Computed values

Calculations on Ag2Te2Se (space group C2/m) with hybrid DFT (HSE06) (remark: doubtful: it includes the strain energy of another functional's geometry) yield a formation energy of 0.05 eV/atom.

With SevenNet-l3i5 (machine-learned potential), we obtain for the (100) surface of Ca2BiF (space group P21/c) (8.8 Å film) a surface energy of 0.37 J/m2.

Calculations on HfZr2Ga2 (space group P4/mbm, no. 127) with DFT-PBEsol yield a density of states within about 0.2 eV of the Fermi level of 1.084 states/eV per atom, a shear modulus (Hill average) of 75.61 GPa, a Young's modulus (Hill average) of 188.9 GPa, an elastic constant C11 of 226.1 GPa, an elastic constant C12 of 69.49 GPa and an elastic constant C13 of 93.32 GPa.

Calculations on a neutral vacant W site (VW) (next to 4 Ti and 4 W) in TiW (space group Pmmn, no. 59) (supercell of 32 atoms) with DFT (r2SCAN) yield a density of states within about 0.4 eV of the Fermi level of 1.106 states/eV per atom.

With PET-OMAD-S (machine-learned potential), we obtain for InGa2P3 (space group C2/m, no. 12) a formation energy of -0.21 eV/atom.

Calculations on Co2PtNi8(001) surface (space group C2/m, no. 12) (d_slab = 16.1 Å) with vdW-DF-C09 yield a work function of 3.97 eV.

With DFT (r2SCAN), we obtain for YbAl2Si2(11-20) surface (space group P-3m1, no. 164) (d_slab = 8.3 Å) (remark: 4f levels left out) an electron affinity of 3.61 eV.

Calculations on Sr3InAlSi2(010) surface (space group Imm2, no. 44) (d_slab = 11.9 Å) with DFT-PBEsol yield a calculated band gap of 0.00 eV.